Compound, Space group, Case, Functional, Result
In10La2MnRe, No. 139, -, rMS-RPBEl, net moment 0.2 μB per atom
Ge4NiPt2(11-20) surface, No. 166, film thickness 5.9 Å, DFT-PBEsol, surface energy 1.1 J/m²